C16H20S2Si2 in P21/c was studied in r2SCAN+rVV10 shifted to the HSE06 gap, where its theoretical maximum power conversion efficiency of a 0.5 μm thick solar cell from direct absorption equals 3.5 %.
Within r2SCAN+rVV10 shifted to the HSE06 gap, FrPu2Cl6 in C2/m is found to have a theoretical maximum power conversion efficiency of a 0.5 μm thick solar cell from direct absorption of 15.3 %.
Within r2SCAN+U shifted to the HSE06 gap, U₂O₂Cl₅ in Cmmm is found to have a theoretical maximum power conversion efficiency of a 0.5 μm thick solar cell from direct absorption of 17.5 %.
Within r2SCAN+rVV10 shifted to the HSE06 gap, C₁₈H₁₆ in P2₁/c is found to have a theoretical maximum power conversion efficiency of a 0.5 μm thick solar cell from direct absorption of 10.0 %.